1. α-cristobalite SiO2(101) surface with 4.9 single silanol groups per nm², band of the bend of OH bonded to Si (mixed with the motion of the slab's own bonds; the 3rd highest in wavenumber of 3 such; one mode per cell) at the reacting site after the step Ge-O-H* + HfCl4 → Ge-O-HfCl3* + HCl (earlier: GeCl4 binds at O-H and loses Cl as HCl, then H2O replaces the grafted group's Cl with OH, releasing HCl (three times)), simulation cell of 1.6 nm²: r2SCAN+rVV10 (remark: not checked against measurements; the product may have lower forms; less sure, as it couples to atoms that were held) IR intensity per cell with the field normal to the surface 75 km/mol